At the DFT-HSE06 level, InSe (indium monoselenide) (P-3m1) shows a theoretical direct band gap of 0.72 eV and a theoretical band gap with SOC of 0.70 eV. In the lab, InSe (hexagonal layered) shows a smallest direct gap of 1.4 eV. In the lab, InSe (phase not stated) shows a band gap of 1.3 eV (298 K, direct, bulk).

According to r²SCAN+rVV10, graphite fluoride (CF) (P-3m1) has a net magnetization of 0.0 μB per atom.

According to DFT-HSE06, CaMnO2 (R-3m) has a theoretical electronic band gap of 4.0 eV.

At the r²SCAN+rVV10 level, As18H16S22 (P-1) shows a B0 of 10 GPa.

At the DFT-r2SCAN level, Cu4O8Y (P-1) shows a B0 of 79 GPa.

At the DFT-r2SCAN level, Y4SiTe3 (Cmmm) shows a V/N of 29 Å3/atom.

At the evGW0 level, Br5Cd2Li5Mg2Te5Zn (Pmm2) shows a theoretical electronic band gap of 3.2 eV.

According to DFT-r2SCAN, the (21-1) facet of B2MoTa (P2_1/m) (remark: on (21−1), next to B, Mo and Ta) has a N2 dissociation barrier relative to the adsorbed molecule at the r2SCAN level of 0.60 eV and a r²SCAN co-adsorption energy of adjacent N2 fragments of -2.19 eV.